## cubic Ir3 Ta1 (Pm-3m), on the lattice of ZrIr3
revPBE results
incompressibility: 256 GPa